Computed values

At the r2SCAN level, largely disordered Sr3Be on HfO2, with 7 interfacial O atoms per nm² (remark: a learned potential made the glass) shows a work function of the parted electrode of 2.759 eV.
According to r2SCAN, crystalline CdNb on amorphous HfO2 (remark: a learned potential made the glass) has a work function of the parted electrode of 3.915 eV and a unrelaxed work of separation of 1.849 J/m².